Calculated properties

Formula & Symmetry & Case & Functional & Near-Fermi-level density of states (DOS, window half-width ≈ 0.2 eV) [states/eV per atom] & Spin polarization P close to the Fermi level [%] & max. atomic spin moment m_s [μB] \\
\hline
Rh4NiCu5 & P3m1 & +1% biaxial strain in the (0001) plane, other dimensions held & HSE06 hybrid DFT & 0.411 & -9.66 & 1.205 \\